At the DFT-r2SCAN level, orthorhombic Ga₄La₂O₉ (Pbam) shows a mean Bader charge (La) of 2.18 e, a mean Bader charge (Ga) of 1.97 e and a mean Bader charge (O) of -1.36 e.
According to DFT-r2SCAN, Cu5Ga2S7 (C2) has a mean Bader charge (Cu) of 0.62 e, a mean Bader charge (Ga) of 1.28 e and a mean Bader charge (S) of -0.81 e.
At the r2SCAN+rVV10 level, C18H10Ca2CuO14 (P-1) shows a mean Bader charge (Ca) of 1.69 e, a mean Bader charge (Cu) of 1.23 e, a mean Bader charge (H) of 0.31 e, a mean Bader charge (C) of 0.56 e and a mean Bader charge (O) of -1.27 e.
At the DFT-r2SCAN level, tetragonal Ga₂ZnAuY (I4̄m2) shows a mean Bader charge (Y) of 1.71 e, a mean Bader charge (Au) of -1.15 e, a mean Bader charge (Zn) of 0.03 e and a mean Bader charge (Ga) of -0.30 e.
According to DFT-r2SCAN, tetragonal Ga₈Cu₄Y (I4/mmm) has a mean Bader charge (Y) of 1.60 e, a mean Bader charge (Cu) of -0.24 e and a mean Bader charge (Ga) of -0.08 e.
At the r2SCAN+rVV10 level, triclinic C₁₂H₉N₃O₂S (P1̄) shows a mean Bader charge (C) of 0.33 e, a mean Bader charge (H) of 0.13 e, a mean Bader charge (O) of -1.13 e, a mean Bader charge (N) of -0.98 e and a mean Bader charge (S) of 0.10 e.
According to DFT-r2SCAN, hexagonal Os₂U (P6₃/mmc) has a mean Bader charge (U) of 1.39 e and a mean Bader charge (Os) of -0.70 e.
At the DFT-r2SCAN level, MgNb4Ir5 (P4/mmm) shows a mean Bader charge (Mg) of 1.60 e, a mean Bader charge (Nb) of 1.29 e and a mean Bader charge (Ir) of -1.35 e.